Compound	System	Functional	Result
gaseous ReO3(OMe)⁺	doublet, cation of: methoxotrioxorhenium	ωB97X-D3(BJ)	distance from the Re centre to the nearest ligand O atom 1.663 Å; center-to-ligand d_max(Re–O) 1.840 Å; smallest O–Re–O valence angle 104 degrees; largest O–Re–O bond angle 112 degrees
gaseous ReO(OH)⁺	quartet, cation of: hydroxooxorhenium	ωB97X-D3(BJ)	distance from the Re centre to the nearest ligand O atom 1.651 Å; center-to-ligand d_max(Re–O) 1.810 Å; O–Re–O valence angle 141 degrees
gaseous ReO(OMe)	name: methoxooxorhenium	ωB97X-D3(BJ)	distance from the Re centre to the nearest ligand O atom 1.679 Å; center-to-ligand d_max(Re–O) 1.826 Å; O–Re–O valence angle 147 degrees
gaseous Re(OH)3⁻	quartet, anion of: trihydroxorhenium	ωB97X-D3(BJ)	distance from the Re centre to the nearest ligand O atom 1.952 Å; center-to-ligand d_max(Re–O) 2.003 Å; smallest O–Re–O valence angle 81 degrees; largest O–Re–O bond angle 146 degrees